Calculated properties

Task: estimate the MACE-MPA-0 (machine-learned potential) result for ordered Rb0.5K0.5NaS (P4mm).
Answer: energy of mixing from KNaS and RbNaS in the P4/nmm structure 3.431 meV/atom